Calculations on MgZn2-type Na2K with PET-OMAD-S (machine-learned potential) yield an incompressibility of 6 GPa.

With PET-OMat-S (machine-learned potential), we obtain for tetragonal SrCa2LaNi in P4/mmm an incompressibility of 25 GPa.

Calculations on MgHg2Te3 in Imm2 with PBEsol yield an incompressibility of 40 GPa.

With PBEsol, we obtain for tetragonal Ru2CuAl3 in P4/mmm an incompressibility of 181 GPa.

With PET-MAD-S 1.6 (machine-learned potential), we obtain for AgBiF4 in I41/amd an incompressibility of 82 GPa.

With rVV10, we obtain for TiPtS2Se2 in C2/m an incompressibility of 38 GPa.

Calculations on YPt3Ge in P4mm with PBEsol yield an incompressibility of 131 GPa.

Calculations on tetragonal RuAgZn2 in P4/mmm with HSE06 yield an incompressibility of 150 GPa.

With PBEsol, we obtain for K3Ag3Sb2 in R-3m an incompressibility of 22 GPa.

Calculations on orthorhombic HfTi2Ga in Pmmm with PET-MAD-S 1.6 (machine-learned potential) yield an incompressibility of 103 GPa.

Calculations on orthorhombic ScMoN3 in Pmc21 with PET-OMat-S+D3(BJ) (machine-learned potential) yield an incompressibility of 166 GPa.

Calculations on trigonal WMoSi2C4 in P3m1 with PBEsol yield an incompressibility of 237 GPa.

Calculations on tetragonal VSiSb in P4/nmm with PET-MAD-S 1.6 (machine-learned potential) yield an incompressibility of 138 GPa.

With PET-OMAD-S (machine-learned potential), we obtain for orthorhombic Hf4CN3 in Cmmm an incompressibility of 258 GPa.

With BEEF-vdW, we obtain for cubic Ba2HfPdO6 in Fm-3m an incompressibility of 144 GPa.

Calculations on trigonal TiPt2S2Se4 in P3m1 with rVV10 yield an incompressibility of 45 GPa.